{"compound": "N6 Sc5 Ti1", "space_group": "C2/m, no. 12", "method": "r2SCAN", "formation energy [eV per atom]": -2.15}
{"compound": "Ag16 Al8 Ga7 In1 S32", "space_group": "I-4, no. 82", "method": "r²SCANh", "formation energy [eV per atom]": -0.81}